At the PET-OMAD-S (machine-learned potential) level, tetragonal Ir<sub>3</sub>RhAl<sub>4</sub> [I4/mmm] shows a B<sub>0</sub> of 218 GPa.
At the PBEsol level, Mn4Ir3PtSn4 [P-43m] (remark: not the ground state) shows a B<sub>0</sub> of 130 GPa.
According to PBEsol, YAgSSe [P21] has a B<sub>0</sub> of 64 GPa.
According to r²SCAN, monoclinic Fe<sub>3</sub>Pt<sub>2</sub>Ni [C2/m] has a B<sub>0</sub> of 204 GPa.